Q: What does rev-vdW-DF2 give for CH₂CH₂OH/Ru(0001) with 2.5 acac nm⁻² preadsorbed (1.59 nm² cell, acac: acetylacetonate)?
A: The minimum bond length from adsorbed-species carbon to surface ruthenium is 2.15 Å, the minimum bond length from adsorbed-species oxygen to surface ruthenium is 2.18 Å, the longest intra-adsorbate C-H bond length is 1.11 Å, the C–C bond distance in the adsorbate is 1.51 Å, the internal C-O bond length of the adsorbate is 1.45 Å and the internal O-H bond length of the adsorbate is 1.02 Å.